Crystal  Space group  Functional  α<sub>R</sub> (CBM, HSE06) [eV Å]  Single-axis share of the spin texture at the conduction band minimum in HSE06 [%]  Overall proportion of CBM spin polarization along one axis from HSE06 [%]  HSE06 VBM valley splitting [meV]  HSE06+SOC band gap indirectness (E<sub>dir</sub> − E<sub>g</sub>) [eV]
P<sub>2</sub>SbSe<sub>6</sub>Tl  P2<sub>1</sub>  HSE06 with spin-orbit coupling  1.07  90  84  0.000  0.04
PoO(OH)F  P212121  HSE06 with spin-orbit coupling  0.46  57  47  0.000  0.00
Br<sub>14</sub>Pb<sub>3</sub>Sr<sub>5</sub>Te  Imm2  HSE06 with spin-orbit coupling  0.59  98  98  0.000  0.04
K<sub>2</sub>Sn<sub>2</sub>BiAs (potassium tin bismuth arsenide)  Pmn2<sub>1</sub>  HSE06 with spin-orbit coupling  1.80  77  76  0.000  0.01